Computed values

## Ag2MnSnS4 (I-4)
HSE06 results
hole mass (harmonic mean over directions): 0.743 m_e
largest spin moment on one atom: 4.466 μB

## H5NCl2 (Imm2), +1.8% shear strain between [010] and [001]
r²SCAN+rVV10 results
remark: doubtful
hole mass (harmonic mean over directions): 3.944 m_e

## C2H6Br5SeTa (Cmc21), +1.6% biaxial strain in the (100) plane
mBEEF results
hole mass (harmonic mean over directions): 3.272 m_e

## C2SiTi (P63mc), ε = +1.5% along [11-20], all other strain components zero
LDA results
remark: doubtful
hole mass (harmonic mean over directions): 1.514 m_e

## C7H9NO2S (P1)
rVV10 results
remark: doubtful
hole mass (harmonic mean over directions): 4.013 m_e

## GeS2Sr (P4/mmm)
LDA results
hole mass (harmonic mean over directions): 0.093 m_e
shear modulus (Hill average): 36.22 GPa
Young's modulus (Hill average): 91.33 GPa
elastic constant C11: 116.5 GPa
elastic constant C12: 56.43 GPa

## O4Os (I-42m), at p = 1 GPa
rev-vdW-DF2 results
remark: doubtful
hole mass (harmonic mean over directions): 4.078 m_e

## Al2As2In3P3 (R3m)
PBEsol results
hole mass (harmonic mean over directions): 0.168 m_e

## LuO7Si2Y (C2)
mBJ results
hole mass (harmonic mean over directions): 3.876 m_e

## Bi4Se7Si (P-3m1)
rVV10 results
remark: doubtful: the gap is so narrow that the bands may be inverted
hole mass (harmonic mean over directions): 0.151 m_e

## Br3C2N (P21/c), at p = 1.5 GPa
r²SCAN+D3(BJ) results
remark: doubtful
hole mass (harmonic mean over directions): 2.764 m_e

## Hg2SSe3Zn2 (P3m1)
r²SCAN results
remark: doubtful: the gap is so narrow that the bands may be inverted
hole mass (harmonic mean over directions): 0.138 m_e

## CaO6Pd2Sr (Amm2), ε = -2.4% along [010], all other strain components zero
r²SCAN results
hole mass (harmonic mean over directions): 2.108 m_e
energy relative to the unstrained cell: 7.533 meV/atom
uniaxial stress, positive in tension: -8.202 GPa

## Ba2CaMoO6 (C2/m)
r²SCAN results
remark: doubtful: two programs disagree under PBEsol
hole mass (harmonic mean over directions): 3.868 m_e

## BN (P-6m2)
HLE16 results
remark: doubtful
hole mass (harmonic mean over directions): 1.177 m_e

## C14H9I (Pnma)
LDA results
hole mass (harmonic mean over directions): 3.448 m_e

## ordered Cs0.5Na0.5O (C2/c)
LAK results
hole mass (harmonic mean over directions): 2.848 m_e

## chalcopyrite MgP2Si
PBEsol results
hole mass (harmonic mean over directions): 0.340 m_e
median energy of the optical transitions: 4.383 eV

## ClGeH3 (Cmc21), (001) plane strained biaxially by +2%, remaining dimensions unchanged
rVV10 results
remark: doubtful
hole mass (harmonic mean over directions): 1.385 m_e

## CCl6Ga4O (R3m)
LDA results
hole mass (harmonic mean over directions): 1.172 m_e

## SrAgTeCl (P4/nmm)
PBEsol results
hole mass (harmonic mean over directions): 0.464 m_e
shear modulus (Hill average): 7.98 GPa
Young's modulus (Hill average): 22.47 GPa
elastic constant C11: 77.29 GPa
elastic constant C12: 25.49 GPa

## O6Sc2SnZn (R3), in the ZnIn2SnO6 lattice
LDA results
hole mass (harmonic mean over directions): 1.824 m_e

## MgLa2GeO6 (R-3), -3% biaxial strain in the (0001) plane, other dimensions held
mBJ results
remark: doubtful
hole mass (harmonic mean over directions): 1.905 m_e

## Al4Ga4SSe7 (P3m1)
rVV10 results
hole mass (harmonic mean over directions): 0.267 m_e

## BeGa2Te4 (I-4), +1% biaxial strain in the (001) plane
PBEsol results
hole mass (harmonic mean over directions): 0.229 m_e
energy relative to the unstrained cell: 0.998 meV/atom
mean in-plane stress, positive in tension: 0.659 GPa

## H6SeSBr2 (R3m), +0.5% biaxial strain in the (0001) plane
HSE06+D3 results
remark: doubtful
hole mass (harmonic mean over directions): 0.826 m_e

## Cd3Be2Te5 (R3m)
PBEsol results
hole mass (harmonic mean over directions): 0.241 m_e

## Be2Pb5S5Se2 (Cm)
PBEsol results
hole mass (harmonic mean over directions): 0.839 m_e

## KAlTe2 (P42/m), +3% biaxial strain in the (001) plane, other dimensions held
r²SCAN results
hole mass (harmonic mean over directions): 1.016 m_e
energy relative to the unstrained cell: 3.121 meV/atom
mean in-plane stress, positive in tension: 0.330 GPa

## Cd2Be3Te5 (I-4m2)
SCAN+rVV10 results
hole mass (harmonic mean over directions): 0.277 m_e

## Cu2NbO6V (R3), uniaxial strain ε = -1.5% along [0001]
rev-vdW-DF2 results
remark: doubtful
hole mass (harmonic mean over directions): 2.945 m_e

## AsAuF6 (Fm-3m), in the SbAuF6 lattice
PBEsol results
remark: doubtful
hole mass (harmonic mean over directions): 2.767 m_e